Relaxed structures from a DFT study of these cases, among others:
- the reaction O(surface) + 2 HF(g) → 2 F(surface) + H2O(g) on fluorinated anatase TiO2(001), with 4.7 terminal F per nm², after replacing 0.8 O per nm² by 2 F each
- the reaction O(surface) + F2(g) → 2 F(surface) + 1/2 O2(g) on fluorinated anatase TiO2(001), with 4.7 terminal F per nm², after replacing 0.8 O per nm² by 2 F each
- the removal of one surface atom as TiF4(g) on fluorinated anatase TiO2(001), with 4.7 terminal F per nm², after replacing 0.8 O per nm² by 2 F each
- the reaction O(surface) + 2 HF(g) → 2 F(surface) + H2O(g) on fluorinated anatase TiO2(001), with 4.7 terminal F per nm², after replacing 1.6 O per nm² by 2 F each
- the reaction O(surface) + F2(g) → 2 F(surface) + 1/2 O2(g) on fluorinated anatase TiO2(001), with 4.7 terminal F per nm², after replacing 1.6 O per nm² by 2 F each
- the removal of one surface atom as TiF4(g) on fluorinated anatase TiO2(001), with 4.7 terminal F per nm², after replacing 1.6 O per nm² by 2 F each
- the reaction O(surface) + 2 HF(g) → 2 F(surface) + H2O(g) on fluorinated anatase TiO2(001), with 4.7 terminal F per nm², after replacing 2.3 O per nm² by 2 F each
- the reaction O(surface) + F2(g) → 2 F(surface) + 1/2 O2(g) on fluorinated anatase TiO2(001), with 4.7 terminal F per nm², after replacing 2.3 O per nm² by 2 F each

They can include metastable forms and reference structures, such as a clean host or a free molecule. Learned potentials proposed many of the starting structures, and made any amorphous part.

The surface at one coverage (F14O65Ti36), relaxed in r2SCAN+rVV10 with the first 57 atoms held:
115
Lattice="11.3252 0 0 0 11.3252 0 0 0 30" pbc="T T F"
F 3.768 4.335 2.008
F 7.544 4.325 2
F 11.319 4.337 2.009
F 3.769 6.906 2.009
F 7.546 6.896 2.016
F 11.319 6.907 2.008
O 3.77 1.609 2.82
O 7.545 1.607 2.821
O 11.318 1.609 2.819
O 3.769 9.633 2.819
O 7.543 9.63 2.817
O 11.321 9.633 2.818
Ti 3.769 3.296 3.407
Ti 7.544 3.295 3.405
Ti 11.319 3.296 3.407
Ti 3.769 7.946 3.407
Ti 7.545 7.944 3.408
Ti 11.32 7.946 3.406
Ti 3.769 11.283 3.59
Ti 7.544 11.28 3.59
Ti 11.319 11.283 3.589
O 1.882 3.5 3.858
O 5.658 3.503 3.857
O 9.432 3.503 3.857
O 1.882 7.74 3.858
O 5.657 7.74 3.858
O 9.433 7.743 3.859
O 1.882 11.284 3.949
O 5.657 11.283 3.949
O 9.432 11.28 3.949
O 3.77 3.715 5.383
O 7.545 3.715 5.383
O 11.32 3.714 5.383
O 3.77 7.529 5.384
O 7.545 7.529 5.384
O 11.32 7.528 5.384
O 3.769 11.283 5.504
O 7.545 11.282 5.504
O 11.319 11.285 5.504
Ti 1.884 3.74 5.813
Ti 5.659 3.74 5.813
Ti 9.433 3.74 5.813
Ti 1.882 7.504 5.814
Ti 5.657 7.505 5.814
Ti 9.433 7.505 5.813
Ti 1.882 11.285 5.899
Ti 5.657 11.286 5.899
Ti 9.432 11.286 5.899
O 1.883 5.622 6.229
O 5.657 5.622 6.229
O 9.433 5.622 6.229
O 1.882 1.847 6.27
O 5.657 1.847 6.27
O 9.431 1.847 6.27
O 1.881 9.396 6.271
O 5.657 9.396 6.271
O 9.433 9.396 6.272
O 9.434 3.735 7.809
O 1.861 3.751 7.799
O 5.683 3.751 7.799
O 1.79 7.493 7.823
O 5.753 7.493 7.823
O 9.434 7.5 7.849
O 1.929 11.286 7.875
O 5.614 11.286 7.875
O 9.434 11.295 7.856
Ti 1.954 1.867 8.215
Ti 5.588 1.867 8.215
Ti 9.433 1.862 8.215
Ti 1.798 5.627 8.218
Ti 5.745 5.627 8.218
Ti 9.434 5.631 8.246
Ti 1.906 9.373 8.283
Ti 5.636 9.373 8.283
Ti 9.434 9.386 8.288
O 0.015 1.853 8.619
O 7.527 1.853 8.619
O 3.771 1.962 8.571
O 3.771 5.706 8.576
O 3.771 9.247 8.628
O 7.572 5.571 8.679
O 11.296 5.571 8.679
O 7.549 9.446 8.701
O 11.319 9.446 8.702
O 9.434 1.833 10.174
O 1.938 1.926 10.203
O 5.605 1.926 10.203
O 1.871 5.46 10.187
O 5.672 5.46 10.187
O 9.434 5.452 10.233
O 9.434 9.572 10.246
O 1.887 9.388 10.252
O 5.656 9.387 10.252
Ti 3.771 5.666 10.405
F 3.771 11.293 10.446
Ti 0.012 1.837 10.496
Ti 7.529 1.838 10.496
Ti 3.771 1.814 10.708
Ti 7.558 5.198 10.679
Ti 11.31 5.198 10.679
Ti 3.771 9.177 10.733
Ti 0.009 9.776 10.677
Ti 7.534 9.776 10.677
F 3.771 3.802 11.03
O 3.771 7.36 10.962
O 0.067 0.157 11.204
O 7.475 0.157 11.204
O 7.554 3.52 11.245
O 11.313 3.52 11.245
F 0.035 6.202 12.105
F 7.507 6.202 12.105
F 7.594 8.783 12.113
F 11.274 8.782 12.113
F 3.771 1.637 12.448
F 3.772 9.652 12.423

The surface at one coverage (F14O65Ti36), relaxed in r2SCAN+rVV10 with the first 57 atoms held:
115
Lattice="11.3252 0 0 0 11.3252 0 0 0 30" pbc="T T F"
F 3.768 4.335 2.008
F 7.544 4.325 2
F 11.319 4.337 2.009
F 3.769 6.906 2.009
F 7.546 6.896 2.016
F 11.319 6.907 2.008
O 3.77 1.609 2.82
O 7.545 1.607 2.821
O 11.318 1.609 2.819
O 3.769 9.633 2.819
O 7.543 9.63 2.817
O 11.321 9.633 2.818
Ti 3.769 3.296 3.407
Ti 7.544 3.295 3.405
Ti 11.319 3.296 3.407
Ti 3.769 7.946 3.407
Ti 7.545 7.944 3.408
Ti 11.32 7.946 3.406
Ti 3.769 11.283 3.59
Ti 7.544 11.28 3.59
Ti 11.319 11.283 3.589
O 1.882 3.5 3.858
O 5.658 3.503 3.857
O 9.432 3.503 3.857
O 1.882 7.74 3.858
O 5.657 7.74 3.858
O 9.433 7.743 3.859
O 1.882 11.284 3.949
O 5.657 11.283 3.949
O 9.432 11.28 3.949
O 3.77 3.715 5.383
O 7.545 3.715 5.383
O 11.32 3.714 5.383
O 3.77 7.529 5.384
O 7.545 7.529 5.384
O 11.32 7.528 5.384
O 3.769 11.283 5.504
O 7.545 11.282 5.504
O 11.319 11.285 5.504
Ti 1.884 3.74 5.813
Ti 5.659 3.74 5.813
Ti 9.433 3.74 5.813
Ti 1.882 7.504 5.814
Ti 5.657 7.505 5.814
Ti 9.433 7.505 5.813
Ti 1.882 11.285 5.899
Ti 5.657 11.286 5.899
Ti 9.432 11.286 5.899
O 1.883 5.622 6.229
O 5.657 5.622 6.229
O 9.433 5.622 6.229
O 1.882 1.847 6.27
O 5.657 1.847 6.27
O 9.431 1.847 6.27
O 1.881 9.396 6.271
O 5.657 9.396 6.271
O 9.433 9.396 6.272
O 1.82 3.745 7.826
O 5.648 3.739 7.803
O 9.499 3.734 7.826
O 1.915 7.507 7.804
O 5.732 7.499 7.829
O 9.325 7.515 7.823
O 1.963 11.271 7.868
O 5.595 11.288 7.876
O 9.417 11.278 7.851
Ti 1.866 1.862 8.246
Ti 5.586 1.869 8.244
Ti 9.518 1.858 8.236
Ti 1.789 5.628 8.232
Ti 5.726 5.615 8.232
Ti 9.447 5.624 8.242
Ti 1.978 9.375 8.237
Ti 9.343 9.381 8.24
Ti 5.659 9.375 8.258
O 0.02 1.736 8.601
O 7.544 1.861 8.627
O 7.564 5.508 8.648
O 3.771 5.62 8.611
O 11.291 5.756 8.59
O 11.322 9.327 8.597
O 3.743 1.945 8.675
O 3.802 9.271 8.676
O 7.519 9.471 8.689
O 9.482 1.804 10.212
O 5.622 1.96 10.206
O 5.692 5.564 10.186
O 1.84 5.689 10.186
O 9.425 5.655 10.224
O 1.92 9.414 10.218
O 9.416 9.543 10.216
O 1.87 1.876 10.251
O 5.655 9.422 10.262
F 11.305 3.751 10.449
Ti 0 9.346 10.42
Ti 7.538 1.881 10.482
Ti 3.765 5.631 10.463
Ti 0.009 1.898 10.708
Ti 3.749 2.239 10.676
Ti 7.567 5.272 10.661
Ti 11.296 5.848 10.723
Ti 3.798 9.045 10.707
Ti 7.522 9.804 10.697
O 11.279 7.65 10.981
F 0.051 11.229 10.977
O 7.489 0.177 11.185
O 7.609 3.58 11.189
O 3.716 3.933 11.186
O 3.806 7.341 11.165
F 3.802 1.241 12.113
F 7.499 6.267 12.101
F 7.61 8.865 12.169
F 3.737 9.954 12.201
F 0.022 5.377 12.413
F 11.287 2.052 12.45

The surface at one coverage (F16O64Ti36), relaxed in r2SCAN+rVV10 with the first 57 atoms held:
116
Lattice="11.3252 0 0 0 11.3252 0 0 0 30" pbc="T T F"
F 3.768 4.335 2.008
F 7.544 4.325 2
F 11.319 4.337 2.009
F 3.769 6.906 2.009
F 7.546 6.896 2.016
F 11.319 6.907 2.008
O 3.77 1.609 2.82
O 7.545 1.607 2.821
O 11.318 1.609 2.819
O 3.769 9.633 2.819
O 7.543 9.63 2.817
O 11.321 9.633 2.818
Ti 3.769 3.296 3.407
Ti 7.544 3.295 3.405
Ti 11.319 3.296 3.407
Ti 3.769 7.946 3.407
Ti 7.545 7.944 3.408
Ti 11.32 7.946 3.406
Ti 3.769 11.283 3.59
Ti 7.544 11.28 3.59
Ti 11.319 11.283 3.589
O 1.882 3.5 3.858
O 5.658 3.503 3.857
O 9.432 3.503 3.857
O 1.882 7.74 3.858
O 5.657 7.74 3.858
O 9.433 7.743 3.859
O 1.882 11.284 3.949
O 5.657 11.283 3.949
O 9.432 11.28 3.949
O 3.77 3.715 5.383
O 7.545 3.715 5.383
O 11.32 3.714 5.383
O 3.77 7.529 5.384
O 7.545 7.529 5.384
O 11.32 7.528 5.384
O 3.769 11.283 5.504
O 7.545 11.282 5.504
O 11.319 11.285 5.504
Ti 1.884 3.74 5.813
Ti 5.659 3.74 5.813
Ti 9.433 3.74 5.813
Ti 1.882 7.504 5.814
Ti 5.657 7.505 5.814
Ti 9.433 7.505 5.813
Ti 1.882 11.285 5.899
Ti 5.657 11.286 5.899
Ti 9.432 11.286 5.899
O 1.883 5.622 6.229
O 5.657 5.622 6.229
O 9.433 5.622 6.229
O 1.882 1.847 6.27
O 5.657 1.847 6.27
O 9.431 1.847 6.27
O 1.881 9.396 6.271
O 5.657 9.396 6.271
O 9.433 9.396 6.272
O 1.876 3.748 7.799
O 9.372 3.741 7.826
O 5.728 3.755 7.821
O 1.778 7.491 7.823
O 5.68 7.505 7.8
O 9.516 7.509 7.821
O 1.944 11.288 7.876
O 5.562 11.274 7.871
O 9.461 11.281 7.855
Ti 1.972 1.868 8.24
Ti 5.659 1.871 8.25
Ti 9.335 1.856 8.247
Ti 1.796 5.614 8.216
Ti 5.764 5.636 8.21
Ti 9.421 5.625 8.229
Ti 5.542 9.38 8.242
Ti 9.527 9.381 8.239
Ti 1.889 9.375 8.26
O 7.517 1.734 8.615
O 0 1.872 8.631
O 3.793 1.973 8.612
O 3.771 5.684 8.581
O 7.576 5.744 8.602
O 3.735 9.251 8.629
O 7.548 9.439 8.596
O 11.295 5.537 8.673
O 0.017 9.494 8.675
O 9.396 1.771 10.21
O 1.933 1.899 10.22
O 1.87 5.444 10.187
O 5.697 5.6 10.197
O 9.425 5.591 10.239
O 5.633 9.246 10.217
O 9.463 9.346 10.222
O 5.644 1.833 10.256
O 1.866 9.326 10.259
Ti 3.768 5.648 10.4
Ti 7.543 9.433 10.407
Ti 11.313 1.827 10.471
F 7.556 3.709 10.453
F 3.768 11.247 10.459
Ti 7.53 1.608 10.731
Ti 3.788 1.776 10.704
Ti 11.306 5.214 10.663
Ti 7.57 5.555 10.697
Ti 3.741 9.134 10.743
Ti 0.016 9.727 10.701
F 3.837 3.79 10.987
O 3.715 7.334 10.997
F 7.578 7.543 10.954
O 7.5 11.136 10.971
O 0.04 0.108 11.149
O 11.265 3.533 11.192
F 0.062 6.232 12.084
F 11.279 8.839 12.21
F 3.738 1.642 12.448
F 7.57 2.081 12.421
F 7.511 5.418 12.44
F 3.811 9.619 12.428

The surface at one coverage (F18O63Ti36), relaxed in r2SCAN+rVV10 with the first 57 atoms held:
117
Lattice="11.3252 0 0 0 11.3252 0 0 0 30" pbc="T T F"
F 3.768 4.335 2.008
F 7.544 4.325 2
F 11.319 4.337 2.009
F 3.769 6.906 2.009
F 7.546 6.896 2.016
F 11.319 6.907 2.008
O 3.77 1.609 2.82
O 7.545 1.607 2.821
O 11.318 1.609 2.819
O 3.769 9.633 2.819
O 7.543 9.63 2.817
O 11.321 9.633 2.818
Ti 3.769 3.296 3.407
Ti 7.544 3.295 3.405
Ti 11.319 3.296 3.407
Ti 3.769 7.946 3.407
Ti 7.545 7.944 3.408
Ti 11.32 7.946 3.406
Ti 3.769 11.283 3.59
Ti 7.544 11.28 3.59
Ti 11.319 11.283 3.589
O 1.882 3.5 3.858
O 5.658 3.503 3.857
O 9.432 3.503 3.857
O 1.882 7.74 3.858
O 5.657 7.74 3.858
O 9.433 7.743 3.859
O 1.882 11.284 3.949
O 5.657 11.283 3.949
O 9.432 11.28 3.949
O 3.77 3.715 5.383
O 7.545 3.715 5.383
O 11.32 3.714 5.383
O 3.77 7.529 5.384
O 7.545 7.529 5.384
O 11.32 7.528 5.384
O 3.769 11.283 5.504
O 7.545 11.282 5.504
O 11.319 11.285 5.504
Ti 1.884 3.74 5.813
Ti 5.659 3.74 5.813
Ti 9.433 3.74 5.813
Ti 1.882 7.504 5.814
Ti 5.657 7.505 5.814
Ti 9.433 7.505 5.813
Ti 1.882 11.285 5.899
Ti 5.657 11.286 5.899
Ti 9.432 11.286 5.899
O 1.883 5.622 6.229
O 5.657 5.622 6.229
O 9.433 5.622 6.229
O 1.882 1.847 6.27
O 5.657 1.847 6.27
O 9.431 1.847 6.27
O 1.881 9.396 6.271
O 5.657 9.396 6.271
O 9.433 9.396 6.272
O 1.977 3.749 7.823
O 5.582 3.733 7.821
O 9.406 3.739 7.799
O 1.852 7.5 7.8
O 5.755 7.508 7.824
O 9.359 7.493 7.822
O 5.629 11.283 7.85
O 1.81 11.276 7.869
O 9.526 11.293 7.87
Ti 1.877 1.858 8.249
Ti 5.547 1.853 8.231
Ti 9.546 1.866 8.237
Ti 1.996 5.625 8.22
Ti 5.652 5.614 8.234
Ti 9.322 5.609 8.214
Ti 1.772 9.367 8.23
Ti 5.772 9.38 8.236
Ti 9.427 9.371 8.249
O 3.741 1.743 8.628
O 7.54 1.8 8.596
O 0.025 1.989 8.632
O 7.517 5.504 8.613
O 11.315 5.561 8.584
O 3.8 5.753 8.614
O 3.765 9.324 8.597
O 11.291 9.269 8.631
O 7.575 9.516 8.629
O 5.622 1.898 10.228
O 9.45 2.018 10.216
O 5.664 5.646 10.247
O 9.395 5.662 10.206
O 1.902 5.783 10.194
O 1.845 9.431 10.229
O 5.676 9.548 10.216
O 1.889 1.881 10.27
O 9.44 9.414 10.269
Ti 7.549 1.826 10.402
Ti 0 5.603 10.391
Ti 3.775 9.372 10.402
F 11.279 0.008 10.47
F 3.729 3.785 10.463
F 7.504 7.555 10.46
Ti 3.74 1.932 10.71
Ti 0.004 2.117 10.744
Ti 7.517 5.704 10.696
Ti 3.78 5.883 10.73
Ti 11.291 9.483 10.711
Ti 7.556 9.659 10.741
O 7.603 0.126 10.982
F 7.506 3.708 10.958
O 0.053 3.91 10.991
F 11.282 7.473 10.963
O 3.828 7.672 10.986
F 3.733 11.257 10.952
F 11.265 1.639 12.432
F 3.718 5.409 12.419
F 7.582 5.833 12.44
F 7.493 9.182 12.429
F 3.807 2.058 12.454
F 0.032 9.601 12.456

The surface at one coverage (F20O62Ti36), relaxed in r2SCAN+rVV10 with the first 57 atoms held:
118
Lattice="11.3252 0 0 0 11.3252 0 0 0 30" pbc="T T F"
F 3.768 4.335 2.008
F 7.544 4.325 2
F 11.319 4.337 2.009
F 3.769 6.906 2.009
F 7.546 6.896 2.016
F 11.319 6.907 2.008
O 3.77 1.609 2.82
O 7.545 1.607 2.821
O 11.318 1.609 2.819
O 3.769 9.633 2.819
O 7.543 9.63 2.817
O 11.321 9.633 2.818
Ti 3.769 3.296 3.407
Ti 7.544 3.295 3.405
Ti 11.319 3.296 3.407
Ti 3.769 7.946 3.407
Ti 7.545 7.944 3.408
Ti 11.32 7.946 3.406
Ti 3.769 11.283 3.59
Ti 7.544 11.28 3.59
Ti 11.319 11.283 3.589
O 1.882 3.5 3.858
O 5.658 3.503 3.857
O 9.432 3.503 3.857
O 1.882 7.74 3.858
O 5.657 7.74 3.858
O 9.433 7.743 3.859
O 1.882 11.284 3.949
O 5.657 11.283 3.949
O 9.432 11.28 3.949
O 3.77 3.715 5.383
O 7.545 3.715 5.383
O 11.32 3.714 5.383
O 3.77 7.529 5.384
O 7.545 7.529 5.384
O 11.32 7.528 5.384
O 3.769 11.283 5.504
O 7.545 11.282 5.504
O 11.319 11.285 5.504
Ti 1.884 3.74 5.813
Ti 5.659 3.74 5.813
Ti 9.433 3.74 5.813
Ti 1.882 7.504 5.814
Ti 5.657 7.505 5.814
Ti 9.433 7.505 5.813
Ti 1.882 11.285 5.899
Ti 5.657 11.286 5.899
Ti 9.432 11.286 5.899
O 1.883 5.622 6.229
O 5.657 5.622 6.229
O 9.433 5.622 6.229
O 1.882 1.847 6.27
O 5.657 1.847 6.27
O 9.431 1.847 6.27
O 1.881 9.396 6.271
O 5.657 9.396 6.271
O 9.433 9.396 6.272
O 5.666 3.73 7.807
O 9.435 3.741 7.804
O 1.87 3.751 7.808
O 1.944 7.507 7.813
O 5.689 7.511 7.835
O 9.343 7.505 7.821
O 1.846 11.275 7.879
O 5.6 11.281 7.861
O 9.519 11.283 7.868
Ti 1.881 1.872 8.244
Ti 5.546 1.861 8.235
Ti 9.539 1.87 8.227
Ti 1.993 5.624 8.217
Ti 5.657 5.613 8.229
Ti 9.325 5.614 8.209
Ti 1.738 9.375 8.243
Ti 5.801 9.384 8.243
Ti 9.432 9.378 8.259
F 3.769 9.392 8.506
O 7.555 1.781 8.593
O 0.014 1.942 8.613
O 3.739 1.893 8.614
O 7.525 5.538 8.593
O 3.799 5.582 8.596
O 11.309 5.702 8.58
O 11.301 9.261 8.626
O 7.563 9.507 8.623
O 5.646 1.877 10.212
O 9.467 1.956 10.224
O 9.395 5.519 10.201
O 1.895 5.597 10.189
O 5.684 5.569 10.236
O 1.915 9.33 10.199
O 5.624 9.447 10.199
O 1.854 1.9 10.26
O 9.432 9.386 10.259
Ti 7.546 1.773 10.399
Ti 11.318 5.693 10.387
F 3.829 7.545 10.43
F 3.71 11.246 10.446
F 7.536 7.503 10.459
F 11.322 11.287 10.467
Ti 0.015 1.824 10.709
Ti 3.758 1.964 10.733
Ti 3.78 5.505 10.716
Ti 7.524 5.639 10.693
Ti 3.77 9.395 10.726
Ti 11.309 9.192 10.753
Ti 7.557 9.592 10.75
O 3.768 3.736 10.897
O 7.577 0.06 10.961
F 7.521 3.648 10.973
F 0.017 3.828 10.977
O 11.289 7.398 10.969
F 3.813 1.513 12.431
F 7.586 5.799 12.433
F 3.729 5.962 12.413
F 7.477 9.134 12.436
F 0.064 9.652 12.438
F 11.277 1.674 12.45
F 3.771 9.387 12.452

The surface at one coverage (F20O62Ti36), relaxed in r2SCAN+rVV10 with the first 57 atoms held:
118
Lattice="11.3252 0 0 0 11.3252 0 0 0 30" pbc="T T F"
F 3.768 4.335 2.008
F 7.544 4.325 2
F 11.319 4.337 2.009
F 3.769 6.906 2.009
F 7.546 6.896 2.016
F 11.319 6.907 2.008
O 3.77 1.609 2.82
O 7.545 1.607 2.821
O 11.318 1.609 2.819
O 3.769 9.633 2.819
O 7.543 9.63 2.817
O 11.321 9.633 2.818
Ti 3.769 3.296 3.407
Ti 7.544 3.295 3.405
Ti 11.319 3.296 3.407
Ti 3.769 7.946 3.407
Ti 7.545 7.944 3.408
Ti 11.32 7.946 3.406
Ti 3.769 11.283 3.59
Ti 7.544 11.28 3.59
Ti 11.319 11.283 3.589
O 1.882 3.5 3.858
O 5.658 3.503 3.857
O 9.432 3.503 3.857
O 1.882 7.74 3.858
O 5.657 7.74 3.858
O 9.433 7.743 3.859
O 1.882 11.284 3.949
O 5.657 11.283 3.949
O 9.432 11.28 3.949
O 3.77 3.715 5.383
O 7.545 3.715 5.383
O 11.32 3.714 5.383
O 3.77 7.529 5.384
O 7.545 7.529 5.384
O 11.32 7.528 5.384
O 3.769 11.283 5.504
O 7.545 11.282 5.504
O 11.319 11.285 5.504
Ti 1.884 3.74 5.813
Ti 5.659 3.74 5.813
Ti 9.433 3.74 5.813
Ti 1.882 7.504 5.814
Ti 5.657 7.505 5.814
Ti 9.433 7.505 5.813
Ti 1.882 11.285 5.899
Ti 5.657 11.286 5.899
Ti 9.432 11.286 5.899
O 1.883 5.622 6.229
O 5.657 5.622 6.229
O 9.433 5.622 6.229
O 1.882 1.847 6.27
O 5.657 1.847 6.27
O 9.431 1.847 6.27
O 1.881 9.396 6.271
O 5.657 9.396 6.271
O 9.433 9.396 6.272
O 1.877 3.742 7.803
O 5.664 3.73 7.808
O 9.429 3.752 7.809
O 1.969 7.501 7.822
O 5.617 7.511 7.833
O 9.377 7.508 7.811
O 1.794 11.284 7.87
O 5.703 11.279 7.863
O 9.476 11.275 7.881
Ti 1.774 1.87 8.229
Ti 5.768 1.863 8.236
Ti 9.43 1.873 8.245
Ti 1.985 5.616 8.205
Ti 5.649 5.617 8.211
Ti 9.328 5.627 8.201
Ti 1.881 9.381 8.264
Ti 5.517 9.386 8.262
Ti 9.572 9.377 8.261
F 7.545 9.409 8.544
O 3.759 1.783 8.597
O 7.575 1.841 8.607
O 11.299 1.943 8.615
O 3.788 5.532 8.597
O 7.514 5.619 8.56
O 0.004 5.697 8.584
O 0.013 9.26 8.626
O 3.749 9.506 8.623
O 5.671 1.897 10.216
O 1.845 1.959 10.229
O 1.918 5.518 10.206
O 5.642 5.568 10.234
O 9.405 5.598 10.188
O 9.413 9.313 10.206
O 5.674 9.422 10.205
O 9.457 1.926 10.262
O 1.879 9.385 10.26
Ti 3.771 1.772 10.404
Ti 11.321 5.692 10.394
F 3.771 7.492 10.46
F 7.49 7.508 10.471
F 11.307 11.292 10.475
F 7.547 3.754 10.58
Ti 7.561 1.73 10.732
Ti 11.299 1.828 10.713
Ti 3.78 5.635 10.693
Ti 7.526 5.62 10.655
O 7.595 11.27 10.749
Ti 11.323 9.189 10.755
Ti 7.547 9.493 10.791
Ti 3.763 9.592 10.752
O 3.741 0.064 10.966
F 3.792 3.652 10.975
F 11.293 3.836 10.991
O 0.026 7.387 10.978
F 7.576 5.706 12.4
F 3.737 5.796 12.434
F 3.824 9.129 12.439
F 11.257 9.648 12.442
F 0.031 1.679 12.455
F 7.503 2.017 12.465
F 7.54 9.198 12.505

The surface at one coverage (F24O60Ti36), relaxed in r2SCAN+rVV10 with the first 57 atoms held:
120
Lattice="11.3252 0 0 0 11.3252 0 0 0 30" pbc="T T F"
F 3.768 4.335 2.008
F 7.544 4.325 2
F 11.319 4.337 2.009
F 3.769 6.906 2.009
F 7.546 6.896 2.016
F 11.319 6.907 2.008
O 3.77 1.609 2.82
O 7.545 1.607 2.821
O 11.318 1.609 2.819
O 3.769 9.633 2.819
O 7.543 9.63 2.817
O 11.321 9.633 2.818
Ti 3.769 3.296 3.407
Ti 7.544 3.295 3.405
Ti 11.319 3.296 3.407
Ti 3.769 7.946 3.407
Ti 7.545 7.944 3.408
Ti 11.32 7.946 3.406
Ti 3.769 11.283 3.59
Ti 7.544 11.28 3.59
Ti 11.319 11.283 3.589
O 1.882 3.5 3.858
O 5.658 3.503 3.857
O 9.432 3.503 3.857
O 1.882 7.74 3.858
O 5.657 7.74 3.858
O 9.433 7.743 3.859
O 1.882 11.284 3.949
O 5.657 11.283 3.949
O 9.432 11.28 3.949
O 3.77 3.715 5.383
O 7.545 3.715 5.383
O 11.32 3.714 5.383
O 3.77 7.529 5.384
O 7.545 7.529 5.384
O 11.32 7.528 5.384
O 3.769 11.283 5.504
O 7.545 11.282 5.504
O 11.319 11.285 5.504
Ti 1.884 3.74 5.813
Ti 5.659 3.74 5.813
Ti 9.433 3.74 5.813
Ti 1.882 7.504 5.814
Ti 5.657 7.505 5.814
Ti 9.433 7.505 5.813
Ti 1.882 11.285 5.899
Ti 5.657 11.286 5.899
Ti 9.432 11.286 5.899
O 1.883 5.622 6.229
O 5.657 5.622 6.229
O 9.433 5.622 6.229
O 1.882 1.847 6.27
O 5.657 1.847 6.27
O 9.431 1.847 6.27
O 1.881 9.396 6.271
O 5.657 9.396 6.271
O 9.433 9.396 6.272
O 1.892 3.756 7.82
O 5.642 3.754 7.818
O 9.435 3.752 7.816
O 1.924 7.502 7.825
O 5.635 7.501 7.828
O 9.418 7.501 7.813
O 1.888 11.27 7.866
O 5.652 11.272 7.867
O 9.428 11.274 7.866
Ti 1.877 1.865 8.238
Ti 5.645 1.865 8.24
Ti 9.44 1.864 8.24
Ti 1.751 5.619 8.233
Ti 5.786 5.617 8.221
Ti 9.447 5.617 8.22
Ti 1.75 9.383 8.248
Ti 5.786 9.384 8.237
Ti 9.446 9.382 8.234
F 3.776 5.627 8.531
F 3.775 9.383 8.543
O 3.769 1.855 8.587
O 7.541 1.867 8.608
O 11.315 1.857 8.578
O 7.561 5.62 8.577
O 11.306 5.658 8.593
O 11.306 9.348 8.607
O 7.561 9.377 8.587
O 1.88 1.851 10.238
O 5.663 1.855 10.241
O 9.417 1.854 10.24
O 1.917 5.6 10.183
O 5.655 5.596 10.178
O 9.404 5.627 10.235
O 1.918 9.412 10.203
O 5.653 9.413 10.197
O 9.404 9.382 10.257
F 3.785 3.745 10.53
F 11.291 3.73 10.511
F 3.788 11.273 10.53
F 11.29 11.287 10.508
Ti 3.764 1.846 10.64
Ti 7.544 1.846 10.639
Ti 11.323 1.845 10.648
F 7.488 7.509 10.572
F 7.535 11.274 10.601
F 7.535 3.743 10.657
Ti 7.563 5.621 10.67
Ti 0.027 5.728 10.738
O 3.796 7.507 10.693
Ti 7.563 9.397 10.682
Ti 3.777 5.727 10.774
O 0.002 7.507 10.801
Ti 0.025 9.287 10.75
Ti 3.777 9.29 10.787
F 3.763 1.847 12.39
F 7.54 1.816 12.393
F 11.315 1.845 12.395
F 7.508 5.685 12.413
F 7.501 9.36 12.424
F 0.07 5.396 12.455
F 3.782 5.501 12.496
F 3.78 9.514 12.508
F 0.067 9.622 12.466
